Compound, Symmetry, Case, Functional, Remark, Distance between the Ir-Si neighbours that the load stretches most (at 30% tensile strain) [Å]
IrSi, Pnma, "MnP-type structure, axes b < a < c, in tension along [010], other stresses relaxed", DFT-r2SCAN, past the first instability in r2SCAN, 2.860